Calculated properties

formula; symmetry; system; method; remark; result; expt.
monoclinic Mn₅O₈; No. 12; (100) facet, slab: large; learned potential, on a structure that it relaxed and DFT didn't; -; MLIP adsorption energy of H (MLIP-relaxed structure, no DFT relaxation) -0.96 eV; -
tetragonal ScTaAl₂; No. 139; (112) facet; r²SCAN; -; specific surface energy 1.78 J m⁻²; -
triclinic AlSi₂B₄O₅N₄(OH); No. 2; -; r²SCAN; -; bulk modulus B0 74 GPa; -
tetragonal MgBe₁₂C₅N₂; No. 119; Hᵢ; the study of a defect (r2SCAN+rVV10, against HSE06's band edges); -; E_form (mid-gap Fermi level, growth conditions favoring the defect) 2.22 eV; -
monoclinic ordered ZnGa₂Se₂.₅S₁.₅; No. 4; -; r²SCAN; -; "modulus of rigidity 29 GPa; Young's modulus E 73 GPa"; -
K3BaSc4AsSe7; Cm; -; HSE; -; calculated Eg (with SOC) 1.53 eV; -
hexagonal Ti₂ZnO; No. 194; -; r²SCAN; -; net spin moment 0.00 Bohr magnetons per atom; -
CaY3ZnInSe8; R3m; (0001) surface; r2SCAN+rVV10; -; specific surface energy 0.51 J m⁻²; -
K3Pd8Hg; R3m; species: H2 O2; r²SCAN; -; "energy released on H₂ uptake 1.53 eV per molecule; H₂ uptake by weight in the first reaction step 0.09 %; energy released on O₂ uptake 6.31 eV per molecule; O₂ uptake by weight in the first reaction step 0.8 %"; -
orthorhombic ordered Mg₀.₂₅Zn₀.₇₅O; No. 31; -; r²SCAN; -; volume per atom 11.8 Å^3/atom; -
trigonal Sc₂HgB₃; No. 164; (0001) facet; r²SCAN; -; specific surface energy 0.74 J m⁻²; -
triclinic Tl₄SiCS₆; No. 2; B_C; the study of a defect (r2SCAN+rVV10, against HSE06's band edges, with one trapped carrier's self-interaction removed); -; E_form (mid-gap Fermi level, growth conditions favoring the defect) -0.52 eV; -
rhombohedral WTeSe; No. 160; -; HSE; -; calculated band gap 1.31 eV; -
Ba3AgTeO6F; P21/m; gap: HSE06; the Bethe-Salpeter equation (on r2SCAN's bands); -; "BSE-calculated electron–hole binding energy of the lowest-lying spin-singlet exciton 0.423 eV; offset above S1 of the lowest singlet exciton that is not optically dark 423 meV"; -
Ti2Al2N; R-3m; -; r²SCAN; -; "modulus of rigidity 77.5 GPa; Young's modulus E 197 GPa"; -
LiAlGeSiN4; I-4; Mg on Li's site; a hydrogen-like model (on r2SCAN's band mass); a hydrogen-like estimate; "HSE06 donor transition level of the dopant below the conduction-band minimum 0.08 eV; distance of the deepest charge transition level from the closer band edge, calculated with HSE06 0.08 eV"; -
α-MnS; Fm-3m; -; r²SCAN; -; net spin moment 0.00 Bohr magnetons per atom; -
Ga4As3P; P-43m; (100) surface; r2SCAN+rVV10; -; specific surface energy 1.24 J m⁻²; -
hexagonal Mg₃Pt₃Au₂B; No. 189; -; r²SCAN; -; formation energy from the elements -0.63 eV atom⁻¹; -
TiGe3O8; P3121; -; HSE; -; volume per atom 15.2 Å^3/atom; -
tetragonal PrNiSn₃; No. 107; -; r²SCAN; -; volume per atom 23.9 Å^3/atom; -
monoclinic Mo₃Co₂Si₃; No. 6; -; r²SCAN; the magnetic order is undecided; net spin moment 0.00 Bohr magnetons per atom; -
orthorhombic La₂PbBi; No. 59; -; r2SCAN+rVV10; -; volume per atom 34.9 Å^3/atom; -
triclinic Ag₃AuSiO₄; No. 2; -; HSE; -; "calculated Eg (direct) 2.22 eV; calculated Eg (with SOC) 1.84 eV"; -
C-type lanthana; -; -; r²SCAN; -; formation energy from the elements -3.68 eV atom⁻¹; La2O3 (hexagonal, P-3m1): formation enthalpy = -428.7 kcal/mol (298.15 K)
tetragonal ZnBeTe₂; No. 122; -; HSE; -; calculated band gap 2.78 eV; -
LiVO2(OH)2; C2; -; HSE; -; calculated band gap 4.73 eV; -
Cs3Li2CuTe3; P-1; -; r2SCAN+rVV10; -; net spin moment 0.00 Bohr magnetons per atom; -
trigonal Ga₅AlSb₅As; No. 156; -; r2SCAN+rVV10; -; calculated band gap 0.27 eV; -
orthorhombic AgCu₂TaTe₂S₂; No. 35; -; r²SCAN; -; calculated Eg (direct) 1.91 eV; -
orthorhombic BeNiAl₃BO₈; No. 26; (102) facet; r2SCAN+U; -; specific surface energy 1.91 J m⁻²; -
monoclinic Na₃GaO₃; No. 14; -; r²SCAN; -; bulk modulus B0 54 GPa; -